Simulation summary

Compound  Symmetry  Method  Mean distance from the Tl site to its first shell of neighbours [Å]
Tl2TeO3  C2/m  DFT-PBEsol  2.786
monoclinic Tl2ZnNa6  No. 12  DFT-PBEsol  2.638